DFT results

[r2SCAN on r2SCAN+rVV10 geometries] OSG (SiCOH) with a Si-CH2-Si to Si-O-Si ratio of 1:3 (Si32C16O48H32 cell), one N2 molecule, in the ring of 8 Si, 2 C and 6 O atoms forming one cell's bottleneck, centered 1.65 Å from the closest atom of the undeformed glass, with a closest contact of 2.45 Å between N and H (remark: not checked against measurements; the glass is a bond-switching model): E_a for permeation (highest transition state on the easiest route through the glass vs. the free gas) = 0.78 eV, diffusion activation energy E_D (maximum along the most favourable pathway through the glass, measured from the most stable site) = 0.83 eV